Computed values

Task: estimate the r2SCAN result for a neutral Ni vacancy in MgNi2In (space group P4/mmm) (32-atom cell).
Answer: mean outward displacement of first-shell atoms from the defect site -0.039 Å and max. displacement of host atoms 0.083 Å

Task: estimate the r2SCAN result for a neutral silver vacancy (VAg) (next to 12 Ag) in trigonal In₄Ag₅Au₃ (space group P3m1) (48-atom host supercell).
Answer: mean outward displacement of first-shell atoms from the defect site -0.050 Å and max. displacement of host atoms 0.128 Å

Q: What does HSE06 give for neutral silicon on the tellurium site (SiTe) in rhombohedral Na₂SiTeO₆ (space group R3) (40-atom host supercell)?
A: The mean outward displacement of first-shell atoms from the defect site is -0.140 Å and the max. displacement of host atoms is 0.242 Å.

Q: What does r2SCAN give for a neutral oxygen vacancy (VO) (next to 3 Fe and 1 Zr) in orthorhombic ZrFe₂O₅ (space group Cmcm) (48-atom host supercell)?
A: The mean outward displacement of first-shell atoms from the defect site is 0.119 Å and the max. displacement of host atoms is 0.173 Å.

Task: estimate the PBEsol result for a neutral iron vacancy (VFe) in tetragonal FeTa₂B₂ (space group P4/mbm) (30-atom host supercell).
Answer: mean outward displacement of first-shell atoms from the defect site 0.063 Å and max. displacement of host atoms 0.064 Å

Q: What does r2SCAN+D3(BJ) give for a neutral tantalum vacancy (VTa) in triclinic MoTaS₄ (space group P1) (36-atom host supercell)?
A: The mean outward displacement of first-shell atoms from the defect site is 0.035 Å and the max. displacement of host atoms is 0.127 Å.

Task: estimate the r2SCAN+rVV10 result for a neutral sulfur vacancy (VS) (site 1 of 2) in trigonal Mo₃TiS₂Te₆ (space group P3m1) (36-atom host supercell) (remark: doubtful: a reported test of magnetic order or of stability may not show what is said of it).
Answer: mean outward displacement of first-shell atoms from the defect site 0.505 Å and max. displacement of host atoms 1.699 Å

Task: estimate the r2SCAN result for a neutral barium vacancy (VBa) (16-fold site) in hexagonal Al₅Ba₅Si (space group P6̄m2) (44-atom host supercell).
Answer: mean outward displacement of first-shell atoms from the defect site -0.031 Å and max. displacement of host atoms 0.289 Å

Task: estimate the r2SCAN result for a neutral arsenic vacancy (VAs) (site 5 of 6) in trigonal In₂BAs₃ (space group P3m1) (48-atom host supercell).
Answer: mean outward displacement of first-shell atoms from the defect site -0.417 Å and max. displacement of host atoms 0.776 Å

Task: estimate the r2SCAN+D3(BJ) result for neutral zirconium on the niobium site (ZrNb) in monoclinic NbZrTe₄ (space group C2/m) (36-atom host supercell).
Answer: mean outward displacement of first-shell atoms from the defect site 0.053 Å and max. displacement of host atoms 0.062 Å

Task: estimate the r2SCAN result for a neutral Cd vacancy (site 1 of 2) in Cd4Hg2SSe5 (space group R3) (24-atom cell).
Answer: mean outward displacement of first-shell atoms from the defect site -0.130 Å and max. displacement of host atoms 0.279 Å

Q: What does r2SCAN give for a neutral zinc vacancy (VZn) (site 1 of 7) in rhombohedral Zn₇S₅SeTe (space group R3m) (42-atom host supercell)?
A: The mean outward displacement of first-shell atoms from the defect site is 0.011 Å and the max. displacement of host atoms is 0.275 Å.